DFT results

DFT (r2SCAN) predicts that SrIrO3 (#15) has an unscreened intraband plasma energy of 2.25 eV, a minimum unscreened plasma energy over polarizations of 2.09 eV, an energy of the lowest-lying plasmon of 1.10 eV, a width of the transparent window on the high-energy side of the plasmon of 0.00 eV, a solar energy absorption of an opaque layer of 66 % and a visible light transmittance of a 10 nm film of 48 %.